crystal, system, theory, remark, ¹⁷O NMR quadrupolar coupling parameter C_Q [MHz]
amorphous InGaZnO4 with a low mass density of 4.75 g cm⁻³, "O atom (bonded to 3 Ga; to 2 Ga and 1 Zn without the defect; 3.89 Å from the defect) at interstitial H (charge +1; as a hydroxyl; nearest metals Zn at 2.4 Å, Zn at 2.4 Å, Ga at 2.7 Å, In at 2.9 Å and Zn at 3.4 Å)", LAK on r2SCAN geometries, "such values missed their lab check; a learned potential made the glass; the sign means little, as η is near 1", -4.81